Computed values

r2SCAN gives Ta2Nb2Pd [I4/mmm] a width of hyperbolic range of 0.00 eV and a mean interband ε2 from 800 to 2500 nm of 61.
r2SCAN+rVV10 predicts that Tl2ZnGeSe4 [I-42m] has a mean electron effective mass of 0.41 electron masses.
r2SCAN predicts that La2Au4Ga3Ge [P-4m2] has a formation energy of -0.72 eV per atom.
r2SCAN+rVV10 predicts that FrCeAuS3 [Cmcm] has an electron density of states mass of 34 m_e, an effective density of conduction states at 300 K of 5e+21 per cm³, a distance to the next conduction band of 0.00 eV, a hole mass of 1.7 m_e, a hole density of states mass of 3.7 m_e and an effective density of valence states at 300 K of 1.8e+20 per cm³.
r2SCAN gives Zn2SnO4 [Cmmm] a mean Bader basin volume (Zn) of 10.4 Å³, a mean Bader basin volume (Sn) of 10.1 Å³ and a mean Bader basin volume (O) of 12.7 Å³.
r2SCAN gives BiGa2IrO8 [Cmmm] a mean electron effective mass of 3.40 electron masses.
r2SCAN gives CsKNa2Li12Si4O16 [I4/m] a mean Bader charge (Cs) of 0.84 e, a mean Bader charge (K) of 0.82 e, a mean Bader charge (Na) of 0.88 e, a mean Bader charge (Li) of 0.89 e, a mean Bader charge (Si) of 3.29 e and a mean Bader charge (O) of -1.71 e.
r2SCAN gives Li2ZnGa [F-43m] a colour CIELAB (L*) of 72, a colour CIELAB (a*) of 47, a colour CIELAB (b*) of 16 and a colour CIELAB (C*) of 50.